Calculated properties

r²SCAN run on wurtzite BeO [P63mc], P on Be's site finished: local moment on the P atom (charge 0, in its PAW sphere) = 0.36 μB, local moment on the P atom (charge -2, in its PAW sphere) = 0.37 μB